DFT results

Crystal & Space group & Case & Functional & Remark & Highest optical phonon frequency at Γ [1/cm] \\
\hline
Ti$_{2}$WIn & P4/mmm & +1% strain applied along the [110] axis & PET-OMat-S (machine-learned potential) & without LO-TO splitting & 284 \\
SrAuSi & P63/mmc & - & GGA-PBEsol & without LO-TO splitting & 299 \\
Zr3CuAu2Ga3Sn3 & P-1 & -3% biaxial strain in the (010) plane & r²SCAN & without LO-TO splitting & 240 \\
RbCd4P2As & R-3m & +1.5% biaxial strain in the (0001) plane & MACE-MPA-0 (machine-learned potential) & without LO-TO splitting & 244 \\
SrPb$_{5}$Se$_{6}$ & C2/m & pressurized to 1.5 GPa & r²SCAN & without LO-TO splitting & 153 \\
Ti$_{4}$ZnInC$_{2}$ & P$\bar{6}$m2 & - & r²SCAN & without LO-TO splitting & 634 \\
PbSc$_{2}$RuO$_{6}$ & R3 & -1% (0001) biaxial strain & GGA-PBEsol & without LO-TO splitting & 626 \\
Nb$_{4}$SiGeC$_{2}$ & P$\bar{6}$m2 & - & GGA-PBEsol & without LO-TO splitting & 626 \\